First-principles data

r2SCAN+rVV10 gives Bi2GeS5 (P21/c) a density ρ of 5.77 g/cm³, an E_compound − E_competing phases of 20 meV per atom and a cohesive energy of 3.48 eV per atom.

r2SCAN+rVV10 predicts that Y2PtSe4 (C2/m) has a density ρ of 6.90 g/cm³, an E_compound − E_competing phases of 90 meV per atom and a cohesive energy of 5.24 eV per atom.

r2SCAN+U gives FeO3Pr perovskite a density ρ of 6.72 g/cm³ and an E_compound − E_competing phases of -46 meV per atom. When it is measured, the density is 6.82 g/cm³ (single crystal, X-ray density, X-ray diffraction).

r2SCAN+rVV10 gives In2PdSe4 (#14) a density ρ of 6.28 g/cm³, an E_compound − E_competing phases of 6 meV per atom and a cohesive energy of 3.52 eV per atom.